DFT results

tetragonal Sr$_{2}$NbTiO$_{6}$ (P4/mmm), +1% uniaxial strain along [001] | PET-OMAD-S (machine-learned potential) | strain energy: 1.105 meV per atom | uniaxial tensile stress (negative in compression): 2.848 GPa
monoclinic zirconium(IV) oxide (P2$_{1}$/c) | PBEsol | CBM effective mass: 1.41 m0
rhombohedral ordered Mg$_{0.5}$Zn$_{0.5}$O (R3m), -1.2% biaxial strain in the (0001) plane | PET-OMat-S (machine-learned potential) | V/N: 12 Å^3/atom
trigonal ordered ZnS$_{0.5}$Te$_{0.5}$ (P3m1) | PET-OMat-S (machine-learned potential) | min. optical phonon freq. at Γ (imag. as negative): 42.91 1/cm